{"compound": "LiNbO3-type ZnTiO3", "space_group": "R3c", "system": "Mg substituting for Zn, 1 in 8", "method": "DFT (PBEsol)", "substitution energy E_sub [eV]": -2.89}
{"compound": "BaLa3Ag4", "space_group": "P4/mmm", "system": "In substituting for Ag, 1 in 16", "method": "HSE06 hybrid DFT", "substitution energy E_sub [eV]": -0.79}